DFT results

Crystal & Symmetry & Case & Functional & Remark & Combined contribution of all chromium atoms to the net spin magnetisation [electrons] & Combined contribution of all oxygen atoms to the net spin magnetisation [electrons] & Combined contribution of all strontium atoms to the net spin magnetisation [electrons] & Combined contribution of all titanium atoms to the net spin magnetisation [electrons] \\
\hline
tetragonal SrTiO3 & I4/mcm & Cr on Ti's site, charge 0, spin 1, about C1 symmetry & DD-PBE0 on HSE06 geometries & some of the distortion may be the host's own & 1.90 & 0.06 & 0.01 & 0.03 \\